zirconium aluminum silicide (Zr2AlSi) [Amm2] | r2SCAN+rVV10 | energy width of the hyperbolic regime: 0.00 eV | chroma C*: 1 | CIE 1976 lightness (L*): 74 | color coordinate a*: -1 | yellowness (b*): 1 | minimum plasma energy over polarizations: 3.20 eV
zirconium nitride (Zr3N2) [Pnma] | r²SCAN | energy width of the hyperbolic regime: 0.00 eV | chroma C*: 1 | CIE 1976 lightness (L*): 79 | color coordinate a*: -1 | yellowness (b*): 0.0 | minimum plasma energy over polarizations: 1.99 eV
TiAl3 [I4/mmm] | r²SCAN | energy width of the hyperbolic regime: 0.00 eV | chroma C*: 2 | CIE 1976 lightness (L*): 79 | color coordinate a*: -2 | yellowness (b*): 0.0 | minimum plasma energy over polarizations: 2.30 eV
L12 Cu3Zn | r²SCAN | energy width of the hyperbolic regime: 0.00 eV | chroma C*: 20 | CIE 1976 lightness (L*): 89 | color coordinate a*: 1 | yellowness (b*): 20 | minimum plasma energy over polarizations: 8.99 eV
Ni-Os-Ir compound Ni2OsIr2 [C2/m] | r²SCAN | energy width of the hyperbolic regime: 0.00 eV | chroma C*: 2 | CIE 1976 lightness (L*): 88 | color coordinate a*: -2 | yellowness (b*): 0.0 | minimum plasma energy over polarizations: 3.61 eV
Li-Sr-Ni-Bi compound Li3SrNiBi5 [C2/m] | r²SCAN | energy width of the hyperbolic regime: 0.77 eV | chroma C*: 10 | CIE 1976 lightness (L*): 84 | color coordinate a*: -2 | yellowness (b*): 10 | minimum plasma energy over polarizations: 1.32 eV
lithium beryllium carbide (Li3BeC2) [Cm] | r²SCAN | energy width of the hyperbolic regime: 0.26 eV | chroma C*: 9 | CIE 1976 lightness (L*): 56 | color coordinate a*: 1 | yellowness (b*): 9 | minimum plasma energy over polarizations: 2.47 eV
Pd2In2Ga [P-3m1] | r²SCAN | energy width of the hyperbolic regime: 0.00 eV | chroma C*: 1 | CIE 1976 lightness (L*): 80 | color coordinate a*: 0.00 | yellowness (b*): 1 | minimum plasma energy over polarizations: 4.53 eV
Y4CuGa12 [Im-3m] | r²SCAN | energy width of the hyperbolic regime: 0.00 eV | chroma C*: 1 | CIE 1976 lightness (L*): 87 | color coordinate a*: 0.00 | yellowness (b*): 1 | minimum plasma energy over polarizations: 4.29 eV
titanium tantalum nitride (Ti3Ta2N4) [P-3m1] | r²SCAN | energy width of the hyperbolic regime: 0.00 eV | chroma C*: 12 | CIE 1976 lightness (L*): 77 | color coordinate a*: 4 | yellowness (b*): 11 | minimum plasma energy over polarizations: 5.13 eV
tantalum ruthenium silicide (TaRuSi) [Pnma] | r²SCAN | energy width of the hyperbolic regime: 0.00 eV | chroma C*: 2 | CIE 1976 lightness (L*): 78 | color coordinate a*: -1 | yellowness (b*): 2 | minimum plasma energy over polarizations: 2.59 eV
aluminum zirconium telluride (AlZrTe) [P4/nmm] | r²SCAN | energy width of the hyperbolic regime: 0.00 eV | chroma C*: 2 | CIE 1976 lightness (L*): 69 | color coordinate a*: -1 | yellowness (b*): -2 | minimum plasma energy over polarizations: 2.66 eV
MnPd4 [I4/m] | r²SCAN | energy width of the hyperbolic regime: 0.00 eV | chroma C*: 2 | CIE 1976 lightness (L*): 83 | color coordinate a*: 1 | yellowness (b*): 1 | minimum plasma energy over polarizations: 3.14 eV
thorium iridium sulfide (Th6IrS4) [Cmcm] | r²SCAN | energy width of the hyperbolic regime: 0.00 eV | chroma C*: 17 | CIE 1976 lightness (L*): 79 | color coordinate a*: 2 | yellowness (b*): 17 | minimum plasma energy over polarizations: 1.88 eV
Rb-Ag-Au compound Rb3AgAu3 [Cmcm] | r²SCAN | energy width of the hyperbolic regime: 0.21 eV | chroma C*: 5 | CIE 1976 lightness (L*): 66 | color coordinate a*: 5 | yellowness (b*): 1 | minimum plasma energy over polarizations: 2.03 eV
Ta4As3 [C2/m] | r2SCAN+rVV10 | energy width of the hyperbolic regime: 0.00 eV | chroma C*: 3 | CIE 1976 lightness (L*): 74 | color coordinate a*: 1 | yellowness (b*): 3 | minimum plasma energy over polarizations: 1.79 eV
GeNi3Si5 [P3m1] | r²SCAN | energy width of the hyperbolic regime: 0.00 eV | chroma C*: 10 | CIE 1976 lightness (L*): 74 | color coordinate a*: -3 | yellowness (b*): -10 | minimum plasma energy over polarizations: 5.15 eV
Zr3C2Cl2 [P63mc] | r²SCAN | energy width of the hyperbolic regime: 0.94 eV | chroma C*: 11 | CIE 1976 lightness (L*): 61 | color coordinate a*: 7 | yellowness (b*): 9 | minimum plasma energy over polarizations: 0.31 eV
Ti2Nb2W3Si4N13 [P3m1] | r²SCAN | energy width of the hyperbolic regime: 0.24 eV | chroma C*: 20 | CIE 1976 lightness (L*): 49 | color coordinate a*: 17 | yellowness (b*): -9 | minimum plasma energy over polarizations: 0.00 eV
samarium aluminum carbide (SmAl2C2) [Pnma] | r²SCAN | energy width of the hyperbolic regime: 0.00 eV | chroma C*: 13 | CIE 1976 lightness (L*): 57 | color coordinate a*: -4 | yellowness (b*): -12 | minimum plasma energy over polarizations: 2.48 eV
Ca-Ir-In compound Ca4IrIn [C2/c] | r²SCAN | energy width of the hyperbolic regime: 0.00 eV | chroma C*: 11 | CIE 1976 lightness (L*): 78 | color coordinate a*: 2 | yellowness (b*): 11 | minimum plasma energy over polarizations: 2.10 eV
Tm-Pd-Sn compound TmPdSn [Pnma] | r²SCAN | energy width of the hyperbolic regime: 0.00 eV | chroma C*: 10 | CIE 1976 lightness (L*): 73 | color coordinate a*: 3 | yellowness (b*): 9 | minimum plasma energy over polarizations: 3.63 eV
LaIrAs [I41md] | r²SCAN | energy width of the hyperbolic regime: 0.00 eV | chroma C*: 5 | CIE 1976 lightness (L*): 75 | color coordinate a*: -2 | yellowness (b*): 5 | minimum plasma energy over polarizations: 2.71 eV
SeSiZr [P4/nmm] | r²SCAN | energy width of the hyperbolic regime: 0.13 eV | chroma C*: 2 | CIE 1976 lightness (L*): 71 | color coordinate a*: -1 | yellowness (b*): 1 | minimum plasma energy over polarizations: 1.29 eV
CCl3La3 [I4132] | r²SCAN | energy width of the hyperbolic regime: 0.00 eV | chroma C*: 1 | CIE 1976 lightness (L*): 46 | color coordinate a*: -1 | yellowness (b*): -1 | minimum plasma energy over polarizations: 1.66 eV
Sr7LaSi16 [Cmmm] | r2SCAN+rVV10 | energy width of the hyperbolic regime: 0.20 eV | chroma C*: 17 | CIE 1976 lightness (L*): 76 | color coordinate a*: 8 | yellowness (b*): 15 | minimum plasma energy over polarizations: 2.59 eV
tantalum nitride (Ta3N4) [I-4m2] | r2SCAN+rVV10 | energy width of the hyperbolic regime: 0.60 eV | chroma C*: 3 | CIE 1976 lightness (L*): 68 | color coordinate a*: 0.00 | yellowness (b*): -3 | minimum plasma energy over polarizations: 1.09 eV
Nb3W2Mo4 [P-3m1] | r²SCAN | energy width of the hyperbolic regime: 0.00 eV | chroma C*: 3 | CIE 1976 lightness (L*): 81 | color coordinate a*: 3 | yellowness (b*): -1 | minimum plasma energy over polarizations: 6.43 eV
Lu-Pt-Sn compound LuPtSn [F-43m] | r²SCAN | energy width of the hyperbolic regime: 0.00 eV | chroma C*: 12 | CIE 1976 lightness (L*): 65 | color coordinate a*: -10 | yellowness (b*): -7 | minimum plasma energy over polarizations: 4.45 eV
thallium tantalum sulfide (Tl3TaS2) [R3m] | r2SCAN+rVV10 | energy width of the hyperbolic regime: 0.26 eV | chroma C*: 8 | CIE 1976 lightness (L*): 78 | color coordinate a*: 0.00 | yellowness (b*): 8 | minimum plasma energy over polarizations: 2.47 eV
O2S3Sc4 [P63/mmc] | r²SCAN | energy width of the hyperbolic regime: 0.16 eV | chroma C*: 8 | CIE 1976 lightness (L*): 47 | color coordinate a*: 6 | yellowness (b*): 5 | minimum plasma energy over polarizations: 0.43 eV
ILaSi [P-3m1] | r²SCAN | energy width of the hyperbolic regime: 1.08 eV | chroma C*: 9 | CIE 1976 lightness (L*): 61 | color coordinate a*: 8 | yellowness (b*): 5 | minimum plasma energy over polarizations: 0.30 eV